[PET-MAD-S 1.6 (machine-learned potential)] Sr2Ir2Si5Ge (Amm2, no. 38): bulk modulus K = 99 GPa
[r2SCAN meta-GGA] ordered Sr0.75Ca0.25Ag (P4/mmm, no. 123): a-axis lattice constant = 5.468 Å, cell parameter along the c axis = 7.628 Å
[WC] Ni2CuAg5Al2 (Pm): density of electronic states g(E) within roughly 0.4 eV on either side of the Fermi level = 0.648 states/eV per atom, spin polarisation in the vicinity of the Fermi level = -26.18 %, maximum spin magnetic moment on a single atom = 0.359 μ_B, energy of mixing ΔE_mix (reference states: NiCu3Al and NiAg3Al, both in space group R3m) = 24.04 meV/atom
[MS0] ordered GaSe0.5S0.5 (P2/m, no. 10), two-dimensional structure, 2 layers: CBM depth below vacuum = 3.67 eV
[HSE06 hybrid DFT] VCo2Si3 (R3m, no. 160), Pt(Co) center (next to 7 Si and 1 V), 1 in 8: density of electronic states g(E) within roughly 0.4 eV on either side of the Fermi level = 0.201 states/eV per atom
[DFT (PBEsol)] ScCo2Zn (Cmcm, no. 63): S-wave velocity of the polycrystalline material = 2.951 km/s, Debye temperature (elastic) = 421.0 K
[SevenNet-l3i5 (machine-learned potential)] V3CrRu4 (Im-3m, no. 229): bulk modulus K = 246 GPa
[DFT (PBEsol)] ScHfCoZn (P4mm): a-axis lattice constant = 3.170 Å, cell parameter along the c axis = 6.509 Å
[MS2] Nb2Mo2O11 (R-3m, no. 166), two-dimensional structure, 1 layer: E_vac − E_VBM = 8.88 eV
[HSE06 hybrid DFT] ScHfSb (P4/nmm): density of electronic states g(E) within roughly 0.4 eV on either side of the Fermi level = 0.610 states/eV per atom
[r2SCAN meta-GGA] ordered Hf0.5Zr0.5O2 (I4_1/amd, no. 141): V/N = 10.8 Å^3/atom
[HISS] MgLaRu (P31m, no. 157), neutral v(Ru) center (next to 6 La and 3 Mg), 27-atom cell: density of electronic states g(E) within roughly 0.4 eV on either side of the Fermi level = 0.425 states/eV per atom
[MS-PBEl] CaAg4P2 (Cmmm, no. 65), Si(P) center, 12.5% Si: density of electronic states g(E) within roughly 0.4 eV on either side of the Fermi level = 0.240 states/eV per atom
[r²SCAN+SOC] TiIrSi (Pnma, no. 62), W(Ti) center, 1 in 8: density of electronic states g(E) within roughly 0.4 eV on either side of the Fermi level = 0.544 states/eV per atom
[PET-OMat-S (machine-learned potential)] Ga5Al2P4Sb3 (Cm, no. 8), Ge(Sb) center (site 2 of 3), 1 in 9: substitution energy = 0.18 eV
[HSE03] SnTe2 (C2/m), Bi substituting for Te, 1 in 16: density of electronic states g(E) within roughly 0.4 eV on either side of the Fermi level = 0.540 states/eV per atom